Simulation summary

When monoclinic Si$_3$C$_4$ (C2/m) (shear strain of +1.5% between the [100] and [010] directions) is calculated with hybrid DFT (HSE06), the calculated bandgap is 1.47 eV.